Computed values

Calculations on MgAlB4 in Immm, no. 71 with r²SCAN yield an enthalpy of formation of -0.17 eV/atom.

Calculations on V8O15F in Pmm2, no. 25 with r²SCAN+U yield a maximum on-site magnetic moment of 1.21 Bohr magnetons, a spontaneous magnetization of 0.44 T, a magnitude of the spin polarization at the Fermi level of 100 % and an E(lowest non-FM order) − E(FM) of 14 meV per magnetic atom.

With DD-r²SCANH with spin-orbit coupling, we obtain for NaMoSbO4F2 in P-421m, no. 113 an energy by which the lowest direct gap exceeds the band gap with the DD-r2SCANH functional of 0.30 eV.

With r²SCAN+rVV10, we obtain for the (100) surface of CdZnSn2As4 in I-4 an E_surf of 0.92 J m-2.

With r²SCAN, we obtain for Sn2Ge3PI in Fdd2, no. 43 an average volume per atom of 26.7 A^3/atom.

With G0W0@r²SCAN, we obtain for BaAcC4 in C2/m (start: r²SCAN) an excited-electron lifetime at 2 eV from one-shot GW of 2.6 fs, an inelastic mean free path of electrons at 2 eV from one-shot GW of 2.0 nm and an inelastic mean free path of electrons at 5 eV from one-shot GW of 0.7 nm.

With r²SCAN, we obtain for CoNiSi4 in I41/amd, no. 141 a frequency increase Δω of the highest Raman mode on a linear contraction of 1% of 24.3 cm^-1.

With r²SCAN, we obtain for Pb2BiIn3S8 in C2/m an enthalpy of formation of -0.63 eV/atom.